First-principles data

## intermetallic Co$_{4}$Ir$_{3}$ (space group P$\bar{1}$, #2)
r²SCAN results
magnetic moment per atom: 1.52 μ_B/atom

## silver vanadium fluoride Ag$_{2}$VF$_{6}$ (space group P4$_{2}$/mnm, #136)
r2SCAN+U results
magnetic moment per atom: 0.00 μ_B/atom

## CuMoTeO$_{6}$ (space group P$\bar{4}$2$_{1}$m, #113)
r2SCAN+U+rVV10 results
magnetic moment per atom: 0.11 μ_B/atom

## intermetallic Ba$_{6}$CaMg (space group I4/mmm, #139)
r²SCAN results
magnetic moment per atom: 0.00 μ_B/atom

## K2OsCOBr5 (space group Pnma)
r2SCAN+rVV10 results
magnetic moment per atom: 0.00 μ_B/atom

## intermetallic MgFeRh$_{4}$Zn$_{2}$ (space group P4/mmm, #123)
r²SCAN results
magnetic moment per atom: 0.00 μ_B/atom

## intermetallic Ti$_{2}$Zn (space group Cmcm, #63)
r²SCAN results
magnetic moment per atom: 0.00 μ_B/atom

## VMoMnFeAl (space group R3m, #160)
r²SCAN results
magnetic moment per atom: 0.00 μ_B/atom